DFT results

1T-HfTe₂ was studied in DFT-LDA, where its near-Fermi-level density of states (DOS, window half-width ≈ 0.4 eV) equals 0.294 states/eV per atom. An ultrathin sheet of F₂OPt (Pca2₁) (1 layer) was studied in rVV10, where its E_vac − E_VBM equals 9.17 eV. Ca₃Zn (Cmcm) was studied in HSE06 hybrid DFT, where its near-Fermi-level density of states (DOS, window half-width ≈ 0.4 eV) equals 0.818 states/eV per atom. the Cu₃Sr(112̄0) surface (R3̄m) (4.2 Å film) was studied in rev-vdW-DF2, where its near-Fermi-level density of states (DOS, window half-width ≈ 0.2 eV) equals 0.408 states/eV per atom. Within MS-B86bl, a Pt dopant on a Co site in CoFe₃Nb₂ (R3̄m) (1 in 4) is found to have a near-Fermi-level density of states (DOS, window half-width ≈ 0.4 eV) of 1.129 states/eV per atom, a spin polarization around the Fermi energy of -2.85 %, a total spin moment ms of the cell of 19.52 μB and a maximum site-projected spin moment of 1.917 μB. the HfSbTe(100) surface (Immm) (5.8 Å film) was studied in r2SCAN meta-GGA, where its electron work function equals 3.96 eV. Within rVV10, CoCr₃Te₈ (C2/m) is found to have a frequency of the lowest Γ-point optical mode (negative values denote imaginary frequencies) of 39.37 cm^-1. Within r2SCAN meta-GGA, Pd4AuIn (C2/m) is found to have a shortest interatomic contact of 2.807 angstrom. C₆Ta₂V₃W (P1̄) was studied in v2-sregTM, where its near-Fermi-level density of states (DOS, window half-width ≈ 0.4 eV) equals 0.460 states/eV per atom. Within DFT (PBEsol), Ag₅Ga₄Zn₂ (C2/m) is found to have a frequency of the lowest Γ-point optical mode (negative values denote imaginary frequencies) of 45.98 cm^-1. Within PET-OMat-S (machine-learned potential), the BaBiCdPSr(110) surface (Cmc2₁) (13.3 Å film) is found to have a surface energy σ of 0.56 J/m2. Within r²SCANh, a neutral Fr vacancy in FrK2NbO4 (I-42m) (32-atom cell) is found to have a theoretical largest eigenvalue gap in the neighborhood of the Fermi level of 4.769 eV, a theoretical E_LUMO − E_HOMO of 0.000 eV, a total spin moment ms of the cell of 1 μB and a maximum site-projected spin moment of 0.101 μB. Within BLYP, a (110)-oriented film of AgPtScZn (about 9 Å thick) is found to have an electron work function of 3.79 eV. The (11-20) surface of CoCu2 (P-6m2) (7.4 Å film) was studied in DFT (PBEsol) (remark: doubtful), where its spin polarization around the Fermi energy equals -55.16 %. Pb₃Se₂SnTe₂ (Cm) was studied in HSE06 hybrid DFT, where its E_form equals -0.47 eV/atom. Within DFT (PBEsol), a Ge dopant on a Si site in SiW (P4/nmm) (1 in 16) is found to have a near-Fermi-level density of states (DOS, window half-width ≈ 0.4 eV) of 0.277 states/eV per atom. Within r²SCAN+SOC, Cu substituting for Hf in Hf2Si (I4/mcm) (6.25% Cu) is found to have a near-Fermi-level density of states (DOS, window half-width ≈ 0.4 eV) of 0.544 states/eV per atom. Within GAM, the (100) surface of YCuAs2 (I4/mmm) (9.6 Å film) is found to have a near-Fermi-level density of states (DOS, window half-width ≈ 0.2 eV) of 0.337 states/eV per atom. Within rev-vdW-DF2, an ultrathin sheet of Br₂La (R3m) (2 layers) is found to have an electron work function of 4.25 eV. An ultrathin sheet of Se₈SnTi₂Zr (C2/m) (2 layers) was studied in r²SCAN+D3(BJ) (remark: doubtful: the cells may differ in a second way, such as a distortion that only some of them made, so their differences needn't come from the stated change), where its average distance from each atom to its closest neighbor equals 2.585 angstrom and its mean interlayer distance equals 6.140 angstrom. Within HSE12s, a neutral Zn monovacancy (site 3 of 5) in AlCa₂Zn₇ (P4̄m2) (30-atom cell) is found to have a near-Fermi-level density of states (DOS, window half-width ≈ 0.4 eV) of 0.429 states/eV per atom. Within HSE12, the ordered In₀.₈Al₀.₂N(100) surface (I4̄m2) (3.4 Å film) (remark: doubtful: it includes the strain energy of another functional's geometry) is found to have a surface energy σ of 0.95 J/m2. An ultrathin sheet of BrOSc (Pmmn) (2 layers) was studied in DFT-LDA, where its conduction band minimum below the vacuum level equals 4.32 eV. Within MS1, the HfIr₂Mg(110) surface (Fm3̄m) (8.9 Å film) is found to have an electron work function of 4.46 eV.